DFT results

Within DFT (PBEsol), the band of the antisymmetric C-H stretch of CH3 bonded to Si (the highest in wavenumber of 3 such; 2 modes per cell) at the reacting site after the step SiMe3(NMe2) → SiMe3* + NMe2* on bare (10-10) surface of GaN (cell area 1.0 nm²) (remark: the product may have lower forms) is found to have an intensity-weighted average harmonic wavenumber of 3070 1/cm.
Ga on Mg's site next to N on O's site in MgO (Fm-3m) (charge +1, spin 1/2, about C2v symmetry, nucleus: O with 6 Mg at 2.08 to 2.12 Å, 3.01 Å from the atom with the most spin, mean of 2 alike) was studied in r2SCAN on HSE06 geometries (remark: in a test radical the isotropic part was over 25% off the all-electron value), where its isotropic ¹⁷O HFCC equals 1.74 MHz and its electron–nuclear dipolar coupling constant T for ¹⁷O (A∥ = A_iso + 2T) equals -0.07 MHz.
layered hexagonal (held flat) Al0.75Sc0.25N with Zr on 6.25% of the cation sites and compensating vacancies on 2.08% of the cation sites (clamped to the wurtzite phase's (0001) plane at 0% biaxial strain, one quasi-random Al32Sc12Zr3N48 cell) was studied in r2SCAN+rVV10, where its crystal volume per cation-sublattice site equals 20.94 Å^3, its c/a equals 1.376 and its in-plane film stress, averaged over the two in-plane directions (tensile > 0) equals -20.8 GPa.
The recoil ejection of Cl from the surface of reconstructed clean m-HfO2(001) surface, subsequently with O exchanged for 2 Cl (2.8 per nm²) (PKA: Cl with 3 Cl–Hf bonds to the surface, depth from topmost atom: 2.26 Å, direction: outward normal, cell: 1.06 nm², temperature: 0 K) was studied in r2SCAN meta-GGA (remark: not checked against measurements), where its neutral Cl removal energy at frozen geometry equals 5.77 eV.